With r2SCAN+rVV10, we obtain for NiGd6Te2 in P-62m, No. 189 a maximum phonon wavenumber of 169 cm^-1, an average phonon frequency of 95 cm^-1, a Debye temperature from the mean phonon frequency of 183 K, a maximum phonon gap of 6 cm^-1, a ZPVE of 17.7 meV/atom and an isochoric specific heat capacity (298 K) of 0.175 kJ/(kg K).